{"formula": "AgBa₂Cu", "sg": "R3m", "xc": "DFT (PBEsol)", "electronic density of states near the Fermi level (within about 0.2 eV) [states/eV per atom]": 0.678, "average band velocity magnitude at EF [10⁵ m/s]": 3.678, "Hill-averaged shear modulus GH [GPa]": 8.23, "isotropic Young's modulus in the Voigt–Reuss–Hill (VRH) scheme [GPa]": 21.43, "c11 [GPa]": 41.91, "c12 [GPa]": 17.06}